First-principles data

rubidium dititanate (C2/m); r2SCAN meta-GGA; shear modulus 34 GPa; Young's modulus 87 GPa
GaOF (P4$_1$2$_1$2); HSE06 hybrid DFT; static permittivity 7.0
Ti$_6$PdGe (Pm$\bar{3}$); r2SCAN meta-GGA; energy of formation -0.40 eV per atom
In2TeS5 (P1), interstitial Li; r2SCAN+rVV10, against HSE06's band edges; defect's donor level, below the conduction-band bottom 1.03 eV; defect's acceptor level, above the valence-band top 1.56 eV; defect's deepest level, from the nearer band edge 1.03 eV
calcium cyanamide(01$\bar{1}$2) (R$\bar{3}$m); r2SCAN+rVV10; ionization potential 4.85 eV
BaPdS2 (Cmcm), neutral S vacancy, S-rich; r2SCAN meta-GGA; defect formation energy 2.13 eV
AgZn$_2$InS$_4$ (I$\bar{4}$); r2SCAN meta-GGA; energy of formation -0.77 eV per atom
BaGa$_2$As$_2$ (P2$_1$/c); HSE06 hybrid DFT; energy of formation -0.77 eV per atom
Sr$_4$As$_2$S (I$\bar{4}$2d); HSE06 hybrid DFT; volume 29.3 Å³ per atom
Zr$_3$Si(2 0 1) (P4$_2$/n); r2SCAN meta-GGA; work function 3.46 eV
Ag$_{16}$Sn$_7$IrTe$_8$S$_{16}$ (Fmm2); r2SCAN+rVV10; energy of formation -0.20 eV per atom
Nb$_2$Cu (Fmmm); GGA-PBEsol; bulk modulus 177 GPa
TbIrSn(11$\bar{2}$1) (P$\bar{6}$2m); RPBE; adsorption energy of H by RPBE -0.56 eV; adsorption energy of CO by RPBE -1.72 eV; adsorption energy of H less that of CO by RPBE 1.16 eV
La2Ni4GaGe3 (P-4m2); r2SCAN meta-GGA; volume 17.1 Å³ per atom
FeCo2B (Pnma), (110) surface; RPBE; adsorption energy of H by RPBE -0.57 eV; adsorption energy of S by RPBE -1.84 eV; adsorption energy of H less that of S by RPBE 1.27 eV
Sr3SnO4 (Pmn21); r2SCAN meta-GGA; net moment 0.00 μB per atom
Rb$_2$AgTaS$_4$ (Fddd); DD-RSH-CAM with spin-orbit coupling; calculated band gap 4.63 eV
TbCoGe (Pnma); r2SCAN meta-GGA; energy of formation -0.64 eV per atom
BaPt$_5$Si$_2$(1 0 0) (Immm); r2SCAN meta-GGA; work function 4.07 eV
Mo$_5$Cr$_4$ (I4/mmm); DFT-LDA; energy of formation 0.11 eV per atom
Cd$_4$ZnS$_5$ (P6$_3$mc); r2SCAN meta-GGA; volume 24.2 Å³ per atom
NaNbO$_2$(0001) (P6$_3$/mmc); r2SCAN meta-GGA; ionization potential 2.73 eV
RbNa$_3$Hg (P2$_1$/m); r2SCAN+rVV10; shear modulus 4 GPa; Young's modulus 10 GPa
Er$_2$FeGa$_8$ (P4/mmm); r2SCAN meta-GGA (remark: 4f moments left out); largest atomic moment 2.00 μB; magnetisation 0.00 T; size of the spin polarisation at Fermi level 0.00 %; lead of parallel spins over the best other order -169 meV per magnetic atom